{"formula": "HfTiVN3", "sg": "P3m1, #156", "xc": "r2SCAN+rVV10", "calculated band gap [eV]": 0.00}
{"formula": "YSiGeNbO8", "sg": "I-4m2, #119", "xc": "optB88-vdW", "hole mass (harmonic mean over directions) [m_e]": 2.886}
{"formula": "CrZrCN", "sg": "R3m, #160", "case": "-0.5% (0001) biaxial strain", "xc": "GGA-PBE", "remark": "not the ground state", "density of states within about 0.2 eV of the Fermi level [states/eV per atom]": 0.549, "mean Fermi velocity [10⁵ m/s]": 3.122, "spin polarisation near the Fermi level [%]": 51.39, "largest spin moment on one atom [μB]": 2.104}
{"formula": "Na6ZnSn2", "sg": "C2/m, #12", "xc": "LDA", "density of states within about 0.2 eV of the Fermi level [states/eV per atom]": 0.113}